[PET-OMat-S (machine-learned potential)] N2 Ti1 V1 Zr6 (Cm, monoclinic) (remark: doubtful: the cell and its end members may not have kept one structure): formation energy referenced to the C2/m phases of Zr₃TiN and Zr₃VN = 5.509 meV/atom